Crystal; Symmetry; System; Method; Remark; Result
ordered Ba0.5Sr0.5FeO3; P4/mmm; -; DFT-PBEsol; -; formation energy -2.1 eV/atom
MgBaC2N4; R-3m; -; evGW0@r²SCAN; -; computed band gap 4.3 eV
hexagonal Sb2Te; -; +3% shear strain between [11-20] and [1-100]; DFT-r2SCAN; -; density of states within about 0.2 eV of the Fermi level 0.078 states/eV per atom
InBi3S6; Cmc2_1; -; HSEsol; -; computed band gap 2.1 eV
Pb7SiC4; P3m1; at 8 GPa; DFT (LDA); -; density of states within about 0.4 eV of the Fermi level 0.315 states/eV per atom
TiMnH6; R-3m; -; DFT-r2SCAN; -; volume 6 Å³/atom
InPdCoHf; P4_2/mmc; -; DFT (LDA); doubtful: it includes the strain energy of another functional's geometry; energy relative to the F-43m order -11.54 meV/atom
Al6SbAs5; R3; -; DFT-PBEsol; -; volume 24 Å³/atom